DFT results

Compound & Space group & System & Method & Remark & Result \\
\hline
Cu$_{4}$MnTe$_{4}$ & C2/m & - & r²SCAN & - & shear modulus 18 GPa; Young's modulus 49 GPa \\
M-HoTaO$_{4}$ & - & - & r²SCAN & - & bulk modulus 171 GPa \\
RbYTe2 & P63/mmc & - & r²SCAN & - & energy of formation -1.7 eV per atom \\
Li$_{4}$GaTiSi$_{2}$O$_{8}$(PO$_{4}$) & Cc & - & r²SCAN & - & energy of formation -2.6 eV per atom \\
MoTc$_{2}$B & Cmcm & (021) surface plane & r²SCAN & - & surface energy 3.4 J/m² \\
La3BeInS7 & P63 & (10-12) surface & r²SCAN & may be polar & surface energy 0.6 J/m² \\
Ba$_{5}$Ga$_{4}$Se$_{10}$ & C2 & - & r²SCAN & - & volume 30 Å³ per atom \\
Ca$_{26}$MgO$_{27}$ & Fm-3m & - & r2SCAN0 & - & net moment 0.0 μB per atom \\